Simulation summary

Crystal	Space group	Case	Theory	Binding energy of an extra oxygen atom to the host lattice [eV]	Relaxation volume Ω_rel of an interstitial oxygen atom [Å^3]	O-induced change in net cell magnetic moment (one atom added) [Bohr magnetons]
hafnium ruthenium arsenide (Hf4Ru7As6)	Im-3m, #229	O interstitial defect (O(i))	DFT (r2SCAN)	1.27	11.7	0.00